Simulation summary

## hydrogenated amorphous silicon carbonitride (SiCN:H) with 39% H (modelled as Si36N22C28H54), reaction Si-C + H2O → Si-OH + H-C of one molecule with one Si-C bond, at one 1.89 Å bond picked for a low product, with the attacked Si bonded to 1 H, 1 N and 2 C, and the leaving C to 1 H and 3 Si at angles of 90°, 110° and 146° to the bond
r2SCAN+rVV10 results
remark: this method missed its lab check on reaction energies; the glass is a bond-switching model
free energy of reaction (each gas at 1 bar, 25 °C): -1.64 eV
free energy of reaction (each gas at 1 bar, 400 °C): -1.05 eV
free energy of reaction (each gas at 1 bar, 900 °C): -0.32 eV

## organosilicate glass (SiCOH) in porous form (methyl:Si = 2:3, cell formula Si27C18O45H54), reaction Si-CH3 + HF → Si-F + CH4 of one molecule with one Si-CH3 bond, a single typical 1.84 Å bond between the attacked Si (bound to 3 O, 1 C) and the leaving C (bound to 3 H, 1 Si, angles to the bond 111°, 111°, 111°)
r2SCAN+rVV10 results
remark: this method missed its lab check on reaction energies; the glass is a bond-switching model
free energy of reaction (each gas at 1 bar, with the by-product removed to the gas, 25 °C): -1.44 eV
free energy of reaction (each gas at 1 bar, with the by-product removed to the gas, 400 °C): -1.39 eV
free energy of reaction (each gas at 1 bar, with the by-product removed to the gas, 900 °C): -1.28 eV